Relaxed structures from a DFT study of interstitial H in amorphous Ga-Sn oxide (Ga:Sn = 1:1)

They can include metastable forms and reference structures, such as a clean host or a free molecule. Learned potentials proposed many of the starting structures, and made any amorphous part.

A periodic cell (Ga28HO98Sn28, charge +1), relaxed in r2SCAN:
155
Lattice="12.3289 0 0 0 12.3289 0 0 0 12.3289" pbc="T T T"
O 3.769 4.897 0.069
Ga 11.231 11.338 0.14
O 5.674 2.828 0.196
Sn 8.179 6.67 0.279
O 6.154 0.08 0.383
O 4.319 7.258 0.529
O 6.731 5.244 0.56
Sn 2.372 6.459 0.587
Sn 11.6 8.187 0.749
Sn 0.558 3.206 0.775
O 9.607 5.173 0.781
O 1.34 8.331 0.771
O 10.181 0.36 0.94
Sn 3.766 3.104 0.912
O 9.589 7.963 0.948
O 8.428 2.278 1.014
Sn 2.044 0.384 1.133
O 5.263 10.086 1.203
O 8.427 10.433 1.158
Sn 6.991 3.557 1.614
O 7.13 7.832 1.619
O 3.81 1.24 1.71
O 11.956 10.302 1.732
Sn 6.871 11.369 1.912
O 0.522 1.476 2.029
Sn 5.188 8.166 2.025
O 2.201 3.643 2.051
Ga 1.559 9.553 2.124
O 12.059 4.345 2.253
O 11.782 7.013 2.336
O 2.49 11.15 2.336
Ga 9.386 1.08 2.432
Sn 8.69 8.97 2.492
Sn 10.096 4.478 2.588
O 2.443 6.309 2.555
O 5.24 3.306 2.676
O 7.679 0.639 2.974
O 8.106 4.49 2.996
O 3.182 8.768 2.952
O 10.32 2.545 3.143
O 5.342 11.901 3.325
Sn 1.346 4.925 3.382
Ga 4.082 10.485 3.4
Sn 4.776 1.517 3.498
O 10.547 0.084 3.607
O 5.266 6.634 3.624
O 10.392 9.032 3.593
O 5.519 9.207 3.72
O 7.823 10.484 3.7
Sn 11.538 10.707 3.833
Sn 12.005 1.607 3.911
O 0.722 9.254 3.872
O 8.08 7.788 4.042
Ga 11.364 7.382 4.078
O 10.468 5.57 4.225
H 5.256 7.46 4.172
O 3.101 1.339 4.419
O 0.695 12.198 4.365
O 0.607 3.383 4.522
O 3.039 4.235 4.705
Ga 7.235 12.268 4.717
Ga 7.36 6.323 4.835
O 0.894 6.565 4.782
O 6.236 1.631 4.922
Sn 2.276 8.433 4.872
Ga 7.083 9.248 5.003
O 6.34 4.742 5.053
O 3.166 10.408 5.064
Sn 4.447 5.47 5.153
O 8.911 3.197 5.572
Sn 2.395 12.25 5.581
Ga 7.047 3.127 5.675
O 3.655 7.263 5.725
O 6.392 10.893 5.727
Ga 9.822 4.822 5.802
O 11.041 10.548 5.832
O 8.607 0.225 5.949
O 11.416 1.764 5.898
Ga 1.803 3.413 5.925
O 6.346 7.647 5.873
O 11.142 7.582 6.013
O 8.609 6.144 6.215
O 8.572 9.351 6.295
Ga 9.663 1.673 6.522
O 1.798 1.713 6.664
O 1.278 8.547 6.684
Ga 9.35 10.994 6.737
Ga 9.43 7.791 6.79
O 3.991 0.087 6.878
Sn 0.364 6.426 6.859
Ga 0.054 9.931 6.931
O 11.18 4.94 7.031
O 1.12 11.475 6.972
O 1.625 4.848 7.051
Ga 5.253 11.079 7.073
O 4.859 5.478 7.197
O 6.729 2.89 7.438
Sn 5.098 7.532 7.392
Sn 0.114 0.88 7.514
O 10.517 0.209 7.652
O 4.561 9.477 7.68
O 9.625 2.764 8.118
O 3.907 2.883 8.381
O 6.037 12.119 8.405
O 0.218 2.637 8.539
Ga 11.14 3.8 8.491
O 11.297 9.803 8.47
Sn 5.556 4.121 8.587
O 3.42 7.394 8.579
O 9.549 7.526 8.585
O 8.839 10.968 8.63
Sn 4.2 0.826 8.779
O 7.478 4.969 8.757
O 0.333 6.96 8.825
O 6.591 7.762 8.779
Ga 2.033 2.987 8.977
Ga 8.057 3.172 9.081
Sn 3.119 9.275 9.21
O 3.227 11.265 9.236
Ga 10.591 11.505 9.237
Ga 8.15 6.587 9.271
O 0.068 12.193 9.285
O 2.347 1.262 9.558
Ga 7.445 11.682 9.562
O 1.931 4.61 9.746
Ga 3.154 5.962 9.729
O 6.385 2.833 9.913
Sn 11.875 8.531 9.898
O 11.338 4.746 10.028
O 4.883 5.445 10.026
O 1.315 9.638 9.962
Ga 6.165 8.689 10.33
Sn 1.642 11.818 10.412
Ga 0.529 5.736 10.546
O 4.878 0.584 10.643
O 7.873 0.8 10.661
O 9.048 3.183 10.688
O 4.419 9.244 10.736
O 6.678 10.417 10.696
O 8.968 6.078 10.874
O 2.182 6.915 10.943
O 10.331 12.142 10.909
Ga 6.286 1.565 11.339
O 11.724 7.126 11.311
O 6.633 7.26 11.347
Ga 10.097 4.552 11.395
O 11.269 9.639 11.576
Sn 9.569 1.52 11.724
Sn 4.923 11.101 11.714
Ga 5.307 5.885 11.858
O 2.982 11.529 11.985
O 0.572 12.134 12.115
O 2.136 2.166 12.246
O 11.111 2.942 12.167
O 0.894 5.078 12.303

A periodic cell (Ga28HO98Sn28, charge +1), relaxed in HSE06:
155
Lattice="12.3289 0 0 0 12.3289 0 0 0 12.3289" pbc="T T T"
O 3.772 4.891 0.087
Ga 11.254 11.336 0.138
O 5.66 2.817 0.178
Sn 8.181 6.656 0.284
O 6.151 0.069 0.392
O 6.742 5.223 0.549
Sn 2.367 6.45 0.593
O 4.319 7.241 0.557
Sn 11.593 8.185 0.749
Sn 0.557 3.205 0.786
O 9.607 5.163 0.785
O 1.33 8.317 0.78
O 10.174 0.335 0.925
Sn 3.76 3.102 0.922
O 9.582 7.955 0.95
O 8.417 2.246 0.986
Sn 2.05 0.386 1.131
O 5.272 10.07 1.193
O 8.393 10.401 1.169
Sn 6.991 3.528 1.582
O 7.132 7.797 1.636
O 3.793 1.249 1.72
O 11.954 10.293 1.737
Sn 6.861 11.355 1.917
O 0.535 1.474 2.03
Sn 5.199 8.166 2.026
O 2.197 3.648 2.052
Ga 1.551 9.544 2.126
O 12.053 4.348 2.252
O 11.772 7.028 2.332
O 2.491 11.139 2.31
Ga 9.397 1.055 2.421
O 2.417 6.3 2.548
Sn 8.681 8.955 2.497
Sn 10.086 4.443 2.581
O 5.253 3.269 2.65
O 7.695 0.611 2.964
O 8.109 4.399 2.967
O 3.164 8.765 2.971
O 10.337 2.517 3.122
O 5.333 11.895 3.301
Sn 1.337 4.921 3.38
Ga 4.065 10.482 3.397
Sn 4.785 1.503 3.489
O 10.569 0.068 3.592
O 10.382 9.029 3.589
O 5.228 6.66 3.651
O 5.506 9.213 3.709
O 7.814 10.478 3.697
Sn 11.539 10.693 3.835
Sn 12.014 1.592 3.904
O 0.719 9.265 3.873
Ga 11.35 7.365 4.071
O 8.048 7.798 4.051
O 10.437 5.558 4.202
H 5.211 7.49 4.183
O 3.138 1.327 4.436
O 0.702 12.2 4.366
O 0.616 3.369 4.503
O 3.029 4.264 4.718
Ga 7.255 12.275 4.713
O 0.872 6.563 4.774
O 6.256 1.638 4.892
Ga 7.321 6.361 4.88
Sn 2.263 8.442 4.872
O 6.319 4.769 5.045
Ga 7.075 9.267 5.003
O 3.15 10.419 5.059
Sn 4.427 5.494 5.173
O 8.907 3.207 5.574
Sn 2.396 12.258 5.582
Ga 7.041 3.147 5.651
O 3.636 7.279 5.743
O 6.384 10.914 5.716
Ga 9.812 4.835 5.795
O 11.04 10.538 5.834
O 8.624 0.228 5.945
O 11.422 1.76 5.885
Ga 1.784 3.43 5.924
O 6.322 7.679 5.894
O 11.114 7.556 6.001
O 8.597 6.149 6.211
O 8.566 9.363 6.295
Ga 9.673 1.684 6.514
O 1.796 1.725 6.654
O 1.247 8.547 6.661
Ga 9.355 10.998 6.736
Ga 9.413 7.797 6.788
O 3.98 0.087 6.896
Sn 0.342 6.44 6.852
Ga 0.057 9.948 6.94
O 1.595 4.873 7.029
O 11.167 4.947 7.028
O 1.115 11.492 6.959
Ga 5.255 11.093 7.07
O 4.858 5.496 7.206
O 6.717 2.928 7.413
Sn 5.085 7.543 7.411
Sn 0.122 0.892 7.505
O 10.542 0.218 7.648
O 4.568 9.49 7.691
O 9.629 2.772 8.109
O 3.918 2.879 8.398
O 6.045 12.125 8.396
O 0.231 2.645 8.526
Ga 11.147 3.807 8.487
O 11.33 9.807 8.5
Sn 5.559 4.122 8.589
O 3.431 7.422 8.612
O 9.505 7.531 8.571
O 8.858 10.995 8.624
Sn 4.212 0.83 8.783
O 7.469 4.966 8.773
O 0.324 6.974 8.818
O 6.562 7.749 8.805
Ga 2.042 2.987 8.993
Ga 8.065 3.181 9.075
Sn 3.156 9.302 9.23
O 3.231 11.28 9.236
Ga 10.615 11.516 9.231
Ga 8.142 6.583 9.277
O 0.102 12.203 9.273
O 2.373 1.275 9.579
Ga 7.45 11.682 9.557
O 1.93 4.624 9.723
Ga 3.156 5.969 9.737
O 6.4 2.813 9.887
Sn 11.946 8.551 9.92
O 11.339 4.738 10.034
O 4.873 5.425 10.037
O 1.358 9.65 9.972
Ga 6.174 8.687 10.354
Sn 1.661 11.84 10.413
O 4.91 0.564 10.626
Ga 0.528 5.731 10.553
O 7.883 0.782 10.674
O 9.068 3.162 10.676
O 6.678 10.418 10.685
O 4.433 9.262 10.754
O 8.958 6.067 10.882
O 10.37 12.16 10.899
O 2.181 6.901 10.958
Ga 6.297 1.559 11.331
O 11.741 7.141 11.308
Ga 10.093 4.537 11.399
O 6.63 7.258 11.37
O 11.291 9.636 11.583
Sn 9.575 1.509 11.721
Sn 4.936 11.106 11.722
Ga 5.307 5.874 11.872
O 3.005 11.562 11.974
O 0.597 12.117 12.115
O 11.113 2.932 12.18
O 2.132 2.172 12.263
O 0.903 5.064 12.302

A periodic cell (Ga28HO98Sn28, charge +1), relaxed in r2SCAN:
155
Lattice="12.3289 0 0 0 12.3289 0 0 0 12.3289" pbc="T T T"
O 3.794 4.908 0.112
Ga 11.252 11.366 0.15
O 5.696 2.834 0.269
Sn 8.172 6.731 0.284
O 6.144 0.096 0.428
O 6.756 5.275 0.578
Sn 2.404 6.474 0.611
O 4.351 7.286 0.63
Sn 11.591 8.184 0.741
Sn 0.592 3.237 0.791
O 9.621 5.228 0.79
O 1.314 8.322 0.801
O 9.584 8.037 0.912
O 10.194 0.407 0.956
Sn 3.793 3.107 0.959
O 8.47 2.391 1.096
Sn 2.022 0.415 1.159
O 8.45 10.506 1.239
O 5.176 10.134 1.355
O 7.135 7.926 1.606
Sn 7.003 3.629 1.67
O 3.772 1.259 1.842
O 11.964 10.341 1.76
O 0.512 1.51 2.047
Sn 6.844 11.374 1.957
O 2.242 3.668 2.077
Ga 1.522 9.533 2.153
O 12.138 4.37 2.285
Sn 5.215 7.971 2.279
O 2.44 11.147 2.316
Ga 9.413 1.145 2.444
O 11.686 7.015 2.355
Sn 8.723 9.005 2.509
Sn 10.188 4.567 2.575
O 2.434 6.356 2.577
O 5.297 3.303 2.735
O 7.714 0.649 2.97
O 8.138 4.723 3.028
O 3.175 8.768 2.979
O 10.329 2.622 3.164
Ga 4.079 10.496 3.158
Sn 1.422 4.934 3.446
O 5.569 6.337 3.45
O 5.326 11.93 3.396
O 10.559 0.131 3.637
Sn 4.8 1.554 3.59
O 10.407 9.077 3.621
O 5.511 9.236 3.798
O 7.775 10.5 3.805
Sn 12.01 1.65 3.942
O 0.727 9.248 3.916
Sn 11.556 10.743 3.86
O 8.132 7.75 3.992
Ga 11.409 7.387 4.129
O 10.575 5.514 4.269
Ga 7.421 6.06 4.365
O 0.743 12.248 4.373
O 0.728 3.324 4.528
O 3.169 1.566 4.654
O 3.127 4.405 4.71
Ga 7.357 12.268 4.694
O 0.888 6.487 4.85
Sn 2.363 8.575 4.935
O 6.289 1.554 4.984
Ga 7.09 9.049 4.99
O 3.249 10.524 4.988
O 6.354 4.608 5.1
Sn 4.615 5.627 5.083
H 5.513 10.781 5.056
O 8.904 3.103 5.596
Sn 2.424 12.287 5.629
O 3.674 7.319 5.715
O 6.21 10.894 5.731
Ga 7.043 3.064 5.778
Ga 2.077 3.263 5.79
Ga 9.802 4.75 5.784
O 11.403 1.746 5.927
O 6.343 7.563 5.882
O 11.043 10.541 5.857
O 8.588 0.135 6.036
O 8.547 6.06 5.98
O 11.144 7.553 6.029
O 8.517 9.311 6.298
Ga 9.657 1.613 6.579
Ga 9.342 7.661 6.666
O 1.326 8.593 6.696
O 1.805 1.691 6.757
Ga 9.37 10.904 6.798
O 4.02 0.13 6.946
Sn 0.36 6.284 6.863
Ga 0.063 9.915 6.948
O 1.12 11.473 6.971
O 1.612 4.548 7.107
O 11.139 4.89 7.052
O 4.855 5.516 7.199
Ga 5.237 11.129 7.275
Sn 5.122 7.551 7.401
Sn 0.102 0.872 7.544
O 6.723 2.835 7.534
O 10.514 0.168 7.688
O 4.559 9.505 7.72
O 9.577 2.713 8.167
O 3.92 2.95 8.298
Ga 11.079 3.763 8.528
O 9.499 7.419 8.451
O 11.308 9.776 8.494
O 6.103 12.172 8.48
O 0.133 2.593 8.612
Sn 5.548 4.176 8.59
O 3.444 7.435 8.607
Ga 1.964 3.149 8.692
O 8.85 10.921 8.697
Sn 4.193 0.952 8.83
O 7.473 4.964 8.765
O 0.38 6.927 8.801
O 6.588 7.806 8.819
Ga 8.011 3.152 9.121
Sn 3.134 9.314 9.248
Ga 8.125 6.595 9.264
O 3.251 11.32 9.267
Ga 10.612 11.476 9.281
O 0.084 12.162 9.3
O 2.332 1.392 9.522
Ga 3.166 5.997 9.749
Ga 7.49 11.688 9.65
O 1.953 4.634 9.758
Sn 11.98 8.542 9.911
O 6.33 2.876 9.971
O 11.326 4.763 10.03
O 1.348 9.671 9.99
O 4.89 5.481 10.059
Ga 6.16 8.714 10.373
Sn 1.683 11.956 10.419
Ga 0.55 5.713 10.549
O 4.869 0.612 10.683
O 7.879 0.842 10.719
O 9.031 3.221 10.723
O 4.421 9.283 10.789
O 6.684 10.436 10.774
O 8.963 6.13 10.88
O 10.327 12.166 10.931
O 2.204 6.947 10.976
O 11.743 7.13 11.296
Ga 6.274 1.596 11.374
Ga 10.088 4.604 11.397
O 6.621 7.276 11.368
O 11.311 9.658 11.585
Sn 9.595 1.571 11.749
Sn 4.909 11.116 11.781
Ga 5.304 5.925 11.901
O 2.978 11.587 12.011
O 0.57 12.196 12.115
O 11.122 2.993 12.197
O 2.174 2.171 12.289
O 0.913 5.098 12.315

A periodic cell (Ga28HO98Sn28, charge +1), relaxed in HSE06:
155
Lattice="12.3289 0 0 0 12.3289 0 0 0 12.3289" pbc="T T T"
O 3.795 4.901 0.125
Ga 11.269 11.373 0.157
O 5.693 2.829 0.256
Sn 8.174 6.711 0.283
O 6.162 0.074 0.439
O 6.76 5.258 0.571
Sn 2.4 6.469 0.612
O 4.349 7.266 0.643
Sn 11.578 8.194 0.742
Sn 0.596 3.245 0.809
O 9.616 5.21 0.792
O 1.301 8.31 0.812
O 10.178 0.391 0.945
O 9.569 8.029 0.904
Sn 3.796 3.11 0.97
O 8.467 2.382 1.09
Sn 2.047 0.424 1.153
O 5.191 10.109 1.339
O 8.421 10.464 1.252
O 7.134 7.874 1.62
Sn 7.005 3.616 1.653
O 3.799 1.256 1.794
O 11.95 10.335 1.758
Sn 6.838 11.344 1.967
O 0.536 1.514 2.05
O 2.246 3.665 2.089
Ga 1.512 9.541 2.146
O 12.137 4.386 2.282
O 11.651 7.027 2.332
Sn 5.216 7.954 2.278
O 2.447 11.142 2.292
Ga 9.42 1.138 2.436
Sn 8.712 8.978 2.51
Sn 10.184 4.553 2.573
O 2.436 6.331 2.564
O 5.314 3.261 2.719
O 7.729 0.62 2.957
O 8.125 4.704 3.016
O 3.155 8.752 2.981
O 10.344 2.614 3.147
Ga 4.055 10.469 3.178
Sn 1.422 4.935 3.447
O 5.327 11.891 3.368
O 5.534 6.339 3.483
O 10.572 0.134 3.625
Sn 4.827 1.508 3.555
O 10.397 9.084 3.61
O 5.505 9.228 3.773
O 7.769 10.493 3.807
Sn 12.026 1.647 3.937
O 0.721 9.282 3.902
Sn 11.546 10.743 3.858
O 8.105 7.75 3.995
Ga 11.396 7.382 4.103
O 10.551 5.512 4.251
Ga 7.386 6.049 4.346
O 0.72 12.242 4.377
O 3.187 1.42 4.535
O 0.69 3.36 4.534
Ga 7.407 12.27 4.69
O 3.07 4.396 4.775
O 0.86 6.57 4.791
Sn 2.319 8.526 4.908
O 6.312 1.541 4.953
Ga 7.066 9.057 4.982
O 3.213 10.49 4.99
H 5.541 10.867 4.992
O 6.317 4.597 5.096
Sn 4.577 5.603 5.105
O 8.898 3.108 5.607
Sn 2.428 12.285 5.595
O 3.66 7.311 5.713
O 6.203 10.919 5.703
Ga 7.032 3.059 5.765
Ga 9.788 4.762 5.78
O 11.425 1.767 5.918
Ga 1.881 3.45 5.941
O 8.512 6.052 5.949
O 6.33 7.589 5.899
O 11.035 10.545 5.863
O 8.624 0.145 6.037
O 11.08 7.559 5.997
O 8.493 9.326 6.292
Ga 9.686 1.632 6.583
Ga 9.278 7.657 6.642
O 1.822 1.751 6.709
O 1.256 8.575 6.663
Ga 9.366 10.9 6.794
Sn 0.299 6.422 6.851
O 3.995 0.119 6.961
Ga 0.065 9.959 6.956
O 1.131 11.506 6.952
O 1.527 4.835 7.086
O 11.108 4.945 7.051
O 4.853 5.504 7.217
Ga 5.218 11.113 7.237
Sn 5.112 7.54 7.401
Sn 0.143 0.905 7.525
O 6.713 2.848 7.522
O 10.568 0.217 7.688
O 4.568 9.492 7.73
O 9.616 2.747 8.165
O 3.917 2.913 8.414
O 9.442 7.428 8.421
Ga 11.13 3.807 8.504
O 11.348 9.813 8.525
O 6.102 12.139 8.453
O 0.209 2.638 8.579
Sn 5.556 4.156 8.607
O 3.446 7.442 8.618
O 8.884 10.973 8.682
Sn 4.226 0.893 8.842
O 7.465 4.954 8.775
O 0.337 6.99 8.82
O 6.555 7.774 8.836
Ga 2.024 3.021 8.974
Ga 8.038 3.163 9.114
Ga 8.114 6.584 9.267
Sn 3.179 9.306 9.274
O 3.263 11.297 9.267
Ga 10.648 11.526 9.267
O 0.137 12.193 9.286
O 2.384 1.315 9.616
Ga 7.491 11.684 9.639
Ga 3.167 5.993 9.739
O 1.944 4.643 9.752
Sn 12.006 8.575 9.938
O 6.37 2.855 9.962
O 11.345 4.757 10.044
O 1.39 9.674 10.013
O 4.877 5.451 10.068
Ga 6.175 8.702 10.385
Sn 1.691 11.873 10.437
Ga 0.542 5.741 10.559
O 4.929 0.568 10.67
O 7.899 0.815 10.732
O 9.054 3.2 10.721
O 4.442 9.28 10.808
O 6.693 10.426 10.755
O 8.959 6.114 10.881
O 10.386 12.201 10.923
O 2.208 6.932 10.976
O 11.747 7.157 11.306
Ga 6.297 1.584 11.379
Ga 10.093 4.588 11.4
O 6.623 7.264 11.38
O 11.321 9.668 11.592
Sn 9.606 1.565 11.75
Sn 4.936 11.104 11.8
Ga 5.304 5.912 11.908
O 3.013 11.598 12.005
O 0.605 12.161 12.129
O 11.135 2.983 12.208
O 2.167 2.196 12.3
O 0.927 5.094 12.313

A periodic cell (Ga28HO98Sn28, charge -1), relaxed in r2SCAN:
155
Lattice="12.3289 0 0 0 12.3289 0 0 0 12.3289" pbc="T T T"
O 3.792 4.909 0.082
Sn 8.137 6.695 0.247
O 5.72 2.85 0.253
O 6.205 0.088 0.43
Ga 11.37 11.573 0.383
O 6.733 5.257 0.521
Sn 2.394 6.465 0.576
O 4.322 7.287 0.613
O 9.596 5.188 0.73
Sn 11.558 7.937 0.729
Sn 0.633 3.234 0.757
Sn 3.827 3.11 0.943
O 9.536 7.941 0.916
O 1.207 8.34 0.895
O 10.161 0.492 1.021
O 8.438 2.38 1.087
Sn 2.079 0.397 1.19
O 8.468 10.419 1.169
O 5.306 10.061 1.284
Sn 7.023 3.651 1.661
O 7.14 7.817 1.673
O 3.852 1.255 1.765
O 12.316 10.835 1.941
Sn 6.903 11.345 1.947
O 0.559 1.54 2.046
O 2.298 3.673 2.08
Sn 5.198 8.011 2.244
Ga 1.555 9.64 2.17
O 12.202 4.355 2.25
O 11.499 6.832 2.385
O 2.609 11.176 2.387
Ga 9.376 1.25 2.51
O 2.417 6.369 2.54
Sn 8.711 8.962 2.522
Sn 10.273 4.724 2.557
O 5.329 3.295 2.726
O 7.72 0.622 3.019
O 8.16 4.804 2.967
O 3.174 8.774 2.989
O 10.343 2.733 3.13
Sn 1.46 4.928 3.436
O 10.534 9.162 3.368
Ga 4.135 10.482 3.4
O 5.39 11.897 3.362
Sn 4.855 1.506 3.538
O 5.556 6.356 3.46
O 10.558 0.249 3.667
O 7.804 10.447 3.716
O 5.508 9.201 3.799
Sn 12.014 1.732 3.933
O 0.681 9.181 3.893
Sn 11.602 10.873 3.856
Ga 11.547 7.558 4.08
O 8.211 7.765 4.084
O 10.661 5.438 4.328
Ga 7.4 6.067 4.29
O 0.744 0.008 4.424
O 3.187 1.448 4.497
O 0.715 3.396 4.556
O 3.103 4.387 4.758
O 0.925 6.594 4.779
Ga 7.287 12.193 4.764
Sn 2.31 8.48 4.908
O 6.268 1.531 4.998
Ga 7.017 9.185 5.045
O 6.338 4.568 5.055
Sn 4.618 5.591 5.089
O 3.161 10.462 5.066
O 8.871 3.038 5.576
Sn 2.452 12.325 5.615
Ga 9.79 4.666 5.738
O 3.704 7.31 5.692
Ga 7.018 3.035 5.773
O 11.113 10.568 5.781
O 6.38 10.86 5.769
O 11.418 1.831 5.939
O 8.492 5.951 5.897
O 6.398 7.622 5.93
O 11.084 7.589 5.921
O 8.653 0.103 6.002
Ga 1.927 3.455 5.952
O 8.587 9.331 6.264
Ga 9.23 7.61 6.383
Ga 9.665 1.582 6.564
O 1.839 1.768 6.719
O 1.271 8.557 6.678
Sn 0.275 6.396 6.832
Ga 9.46 10.885 6.827
O 4.041 0.145 6.911
O 11.09 4.912 7.022
Ga 0.11 9.975 6.964
O 1.171 11.526 6.993
O 1.564 4.853 7.072
Ga 5.275 11.116 7.13
O 4.87 5.517 7.198
Sn 5.081 7.589 7.365
Sn 0.133 0.916 7.526
O 6.69 2.803 7.529
O 10.546 0.216 7.683
O 4.556 9.525 7.735
O 9.587 2.729 8.155
O 9.391 7.262 8.221
O 11.199 9.905 8.31
O 3.894 2.924 8.392
O 6.081 12.166 8.446
Ga 11.104 3.789 8.477
O 0.207 2.66 8.573
Sn 5.528 4.145 8.588
O 3.409 7.455 8.582
O 7.444 4.924 8.718
O 8.868 10.976 8.719
Sn 4.231 0.867 8.838
O 0.089 6.96 8.77
O 6.561 7.79 8.817
Ga 2.016 3.028 8.993
Ga 8.019 3.129 9.116
Ga 8.006 6.564 9.205
Sn 3.077 9.335 9.266
O 3.349 11.343 9.274
Ga 10.667 11.51 9.299
O 0.094 12.272 9.309
O 2.373 1.32 9.607
Sn 10.814 8.16 9.564
Ga 7.467 11.707 9.608
O 1.926 4.681 9.728
Ga 3.157 6.023 9.716
O 6.348 2.878 9.979
O 11.335 4.76 9.992
O 4.878 5.49 10.036
O 1.346 9.819 10.015
Ga 6.136 8.733 10.353
Sn 1.684 11.822 10.408
Ga 0.515 5.847 10.492
O 4.91 0.604 10.71
O 7.905 0.851 10.691
O 9.031 3.236 10.728
O 6.693 10.441 10.744
O 8.929 6.161 10.793
O 4.413 9.272 10.783
O 2.188 6.982 10.949
O 10.392 12.163 10.995
Ga 6.306 1.586 11.392
Ga 10.131 4.608 11.363
O 11.599 6.973 11.37
O 6.586 7.302 11.377
Sn 9.608 1.576 11.741
Sn 4.935 11.101 11.802
Ga 5.279 5.939 11.876
O 3.002 11.552 12.044
O 0.63 12.281 12.101
O 11.161 2.984 12.154
H 10.007 9.751 12.232
O 10.985 9.788 12.22
O 2.218 2.195 12.278
O 0.945 5.096 12.266

A periodic cell (Ga28HO98Sn28, charge -1), relaxed in HSE06:
155
Lattice="12.3289 0 0 0 12.3289 0 0 0 12.3289" pbc="T T T"
O 3.802 4.9 0.105
O 5.706 2.843 0.253
Sn 8.133 6.684 0.254
O 6.2 0.078 0.44
Ga 11.378 11.567 0.38
O 6.738 5.245 0.52
Sn 2.392 6.44 0.575
O 4.316 7.27 0.638
O 9.59 5.179 0.742
Sn 11.542 7.914 0.726
Sn 0.635 3.231 0.77
O 9.522 7.928 0.923
O 1.179 8.323 0.903
O 10.152 0.476 1.006
Sn 3.82 3.105 0.956
O 8.429 2.37 1.084
Sn 2.086 0.395 1.183
O 8.44 10.391 1.179
O 5.313 10.049 1.27
Sn 7.022 3.639 1.648
O 7.136 7.791 1.685
O 3.835 1.263 1.78
Sn 6.892 11.327 1.949
O 0.572 1.539 2.044
O 12.315 10.836 1.951
O 2.298 3.682 2.084
O 12.2 4.38 2.234
Sn 5.204 8.007 2.247
Ga 1.542 9.627 2.165
O 2.608 11.157 2.348
O 11.465 6.855 2.402
Ga 9.379 1.236 2.497
O 2.382 6.366 2.524
Sn 8.704 8.951 2.529
Sn 10.268 4.703 2.559
O 5.352 3.259 2.718
O 7.734 0.589 3.013
O 8.145 4.783 2.958
O 3.151 8.768 3.007
O 10.355 2.717 3.103
O 5.378 11.887 3.337
Sn 1.451 4.933 3.433
O 10.517 9.191 3.372
Ga 4.116 10.476 3.394
Sn 4.869 1.485 3.533
O 5.539 6.369 3.488
O 10.573 0.252 3.654
O 7.785 10.431 3.711
O 5.491 9.202 3.786
Sn 11.603 10.884 3.849
Sn 12.019 1.728 3.924
O 0.669 9.178 3.895
Ga 11.575 7.618 4.068
O 8.187 7.763 4.082
O 10.656 5.377 4.325
Ga 7.39 6.053 4.271
O 0.75 0.016 4.418
O 3.222 1.43 4.506
O 0.726 3.386 4.527
O 3.091 4.419 4.768
O 0.921 6.606 4.774
Ga 7.314 12.184 4.764
Sn 2.303 8.481 4.912
O 6.287 1.521 4.978
Ga 7.005 9.188 5.043
O 6.314 4.571 5.061
Sn 4.609 5.606 5.115
O 3.138 10.473 5.053
Sn 2.456 0.006 5.613
O 8.857 3.03 5.585
Ga 9.774 4.657 5.737
O 3.7 7.323 5.708
Ga 7.003 3.035 5.769
O 11.121 10.576 5.766
O 6.376 10.87 5.76
O 11.425 1.834 5.924
Ga 1.903 3.475 5.946
O 8.481 5.949 5.873
O 11.065 7.567 5.892
O 8.678 0.091 6.001
O 6.386 7.648 5.953
O 8.591 9.333 6.255
Ga 9.214 7.605 6.369
Ga 9.675 1.582 6.559
O 1.842 1.784 6.705
O 1.248 8.572 6.654
Sn 0.238 6.399 6.816
Ga 9.476 10.872 6.833
O 4.033 0.143 6.925
O 1.525 4.878 7.039
O 11.066 4.917 7.026
Ga 0.114 10.001 6.956
O 1.168 11.552 6.975
Ga 5.282 11.128 7.128
O 4.872 5.532 7.217
Sn 5.082 7.6 7.383
Sn 0.145 0.933 7.515
O 6.68 2.83 7.525
O 10.572 0.244 7.681
O 4.566 9.536 7.742
O 9.59 2.738 8.15
O 9.374 7.277 8.208
O 11.189 9.939 8.284
O 3.911 2.917 8.422
O 6.086 12.174 8.44
Ga 11.113 3.789 8.473
O 0.226 2.668 8.558
Sn 5.534 4.147 8.601
O 3.431 7.481 8.612
O 7.44 4.931 8.729
O 8.88 11.017 8.715
Sn 4.24 0.866 8.842
O 0.071 6.954 8.751
O 6.55 7.783 8.844
Ga 2.029 3.022 9.018
Ga 8.032 3.149 9.118
Ga 8.012 6.568 9.203
Sn 3.111 9.361 9.274
O 3.356 11.358 9.271
Ga 10.684 11.539 9.287
O 0.124 12.28 9.293
O 2.394 1.323 9.627
Sn 10.814 8.172 9.554
Ga 7.469 11.718 9.61
O 1.929 4.696 9.691
Ga 3.159 6.034 9.719
O 6.373 2.881 9.979
O 11.342 4.741 9.997
O 1.382 9.833 10.005
O 4.868 5.476 10.051
Ga 6.144 8.733 10.377
Sn 1.697 11.827 10.405
Ga 0.513 5.835 10.494
O 4.945 0.592 10.693
O 7.915 0.844 10.716
O 9.058 3.228 10.725
O 6.694 10.446 10.736
O 8.91 6.154 10.802
O 4.425 9.292 10.792
O 2.183 6.964 10.964
O 10.427 12.193 10.983
Ga 6.315 1.589 11.393
Ga 10.139 4.614 11.371
O 11.587 6.908 11.408
O 6.578 7.304 11.405
Sn 9.62 1.578 11.741
Sn 4.948 11.109 11.806
Ga 5.279 5.931 11.89
O 3.027 11.588 12.026
O 0.651 12.248 12.105
O 11.167 2.978 12.169
O 0.983 5.056 12.249
O 2.216 2.196 12.298
H 9.994 9.745 12.278
O 10.968 9.78 12.258
